Computed values

wurtzite GaN [P6_3mc], V_Ga–O_N, charge -1, spin 1/2, about C1 symmetry, nucleus: Ga with 4 N at 1.92 to 1.95 Å, 1.93 Å from the atom with the most spin; HSE06 (remark: the isotropic part lacks core polarization); ⁶⁹Ga A-tensor eigenvalue of least magnitude: -89.9 MHz; ⁶⁹Ga principal hyperfine coupling constant (second largest in magnitude): -98.4 MHz; largest-magnitude principal value of the ⁶⁹Ga hyperfine tensor: -102 MHz